First-principles data

At the r2SCAN-D4//ωB97X-D3(BJ) level, gaseous NCl (name: nitrogen monochloride) (remark: not checked against measurements) shows an ionisation energy (vertical) of 11.22 eV, an adiabatic IP of 11.03 eV and an electron affinity at the fixed neutral geometry of 0.36 eV.